## TiZnAl2 (space group P4/mmm), (111)-oriented surface
RPA, on RPBE's structures results
adsorption energy of CO in the RPA: -1.21 eV

## CaNi3Al2 (space group Cmmm), (010) surface, sites: 2
RPA, on RPBE's structures results
adsorption energy of CO in the RPA: -1.56 eV

## Cu3Au-type ZrIr3, (111)-oriented surface
RPA, on RPBE's structures results
adsorption energy of CO in the RPA: -1.86 eV

## cubic GaP, (110)-oriented surface, sites: 1
the study of adsorption in the RPA (on RPBE's orbitals and r2SCAN's structures) results
adsorption energy of CO in the RPA: -0.24 eV